Simulation summary

Calculations on the aqueous conversion of [Fe(C3H11N2)(OH)(H2O)4]³⁺ (octahedral, sextet, ligand bound by 1 amine N, protonated at amine N) to [Fe(C3H11N2)(OH)(H2O)3]³⁺ (trigonal bipyramidal, sextet, ligand bound by 1 amine N, protonated at amine N) (balanced by liquid water; ligand, in any protonation state: 1,3-diaminopropane) with ωB97M-V/SMD//B3LYP-D4 with no outer waters (remark: not checked against measurements) yield a standard free energy change ΔG° at 25 °C of 28.5 kJ mol⁻¹.
With PBE0-D3(BJ)/SMD//B3LYP-D4 with no outer waters, we obtain for the aqueous conversion of [Cu(C7H6N2)(OH)(H2O)4]⁺ (octahedral, doublet, ligand bound by 1 ring N, protonated at ring N) to [Cu(C7H6N2)(OH)(H2O)3]⁺ (square pyramidal, doublet, ligand bound by 1 ring N, protonated at ring N) (balanced by liquid water; ligand, in any protonation state: benzimidazole) (remark: not checked against measurements) a standard free energy change ΔG° at 25 °C of -6.7 kJ mol⁻¹.
With r²SCAN-D4/SMD//B3LYP-D4 with no outer waters, we obtain for the aqueous conversion of [Bi(NO3)(H2O)7]²⁺ (square antiprismatic, singlet, ligand bound by 1 O) to [Bi(NO3)(H2O)5]²⁺ (pentagonal bipyramidal, singlet, ligand bound by 2 O) (balanced by liquid water; ligand, in any protonation state: nitrate) (remark: not checked against measurements) a standard free energy change ΔG° at 25 °C of 12.1 kJ mol⁻¹.
Calculations on the aqueous conversion of [NbF5(H2O)2] (pentagonal bipyramidal, singlet) to [NbF5(H2O)] (octahedral, singlet) (liquid water as the balancing species) with ωB97M-V/SMD//B3LYP-D4 with no outer waters (remark: not checked against measurements) yield a standard free energy change ΔG° at 25 °C of -6.8 kJ mol⁻¹.
Calculations on the aqueous conversion of [ZrF(H2O)7]³⁺ (dodecahedral, singlet) to [ZrF(H2O)6]³⁺ (capped octahedral, singlet) (liquid water as the balancing species) with LC-ωPBE-D3(BJ)/SMD//B3LYP-D4 with no outer waters (remark: not checked against measurements) yield a standard free energy change ΔG° at 25 °C of 3.6 kJ mol⁻¹.
With LC-ωPBE-D3(BJ)/SMD//B3LYP-D4 with no outer waters, we obtain for the aqueous conversion of [ScF3(H2O)3] (octahedral, singlet) to [ScF3(H2O)4] (pentagonal bipyramidal, singlet) (liquid water as the balancing species) (remark: not checked against measurements) a standard free energy change ΔG° at 25 °C of 34.3 kJ mol⁻¹.
With PBE0-D3(BJ)/SMD//B3LYP-D4 with no outer waters, we obtain for the aqueous conversion of [Bi(H2PO4)(H2O)7]²⁺ (square antiprismatic, singlet, ligand bound by 1 phosphoryl O, protonated at phosphoryl O ×2) to [Bi(H2PO4)(H2O)6]²⁺ (capped trigonal prismatic, singlet, ligand bound by 1 phosphoryl O, protonated at phosphoryl O ×2) (balanced by liquid water; ligand, in any protonation state: phosphate) (remark: not checked against measurements) a standard free energy change ΔG° at 25 °C of 0.1 kJ mol⁻¹.
Calculations on the aqueous conversion of [Hf(C2O4)(OH)2(H2O)3] (pentagonal bipyramidal, singlet, ligand bound by 2 carboxyl O) to [Hf(C2O4)(OH)2(H2O)2] (octahedral, singlet, ligand bound by 2 carboxyl O) (balanced by liquid water; ligand, in any protonation state: oxalate) with r²SCAN-D4/SMD//B3LYP-D4 with no outer waters (remark: not checked against measurements) yield a standard free energy change ΔG° at 25 °C of 1.0 kJ mol⁻¹.